Computed values

Formula & System & Functional & Remark & Minimum eigenvalue of the total (electronic + ionic) dielectric tensor & Middle principal value of the diagonalised static permittivity tensor & Largest eigenvalue of the static dielectric tensor \\
\hline
rutile TiO2 with 2 Zn for Ti and 4 Ta for Ti in 12 formula units & lowest arrangement found, stress-free, space group Cmmm, the ideal rutile cell's axes a ≤ b, single domain at 0 K and fixed strain & r²SCAN+rVV10 with PBEsol's Born charges and ε∞ & this method missed its lab check; undoped rutile TiO2 comes out much too soft & 85.7 & 133 & 134 \\
perovskite PbTiO3 with 4 Zr for Ti in 8 formula units & one quasi-random cell, stress-free, space group Cc, pseudocubic axes a ≤ b ≤ c, single domain at 0 K and fixed strain & r²SCAN+rVV10 with PBEsol's Born charges and ε∞ & this method missed its lab check; a very soft mode makes the permittivity uncertain along one axis; the cell is polar, so this may be a frozen ferroelectric's response & 36.8 & 111 & 215 \\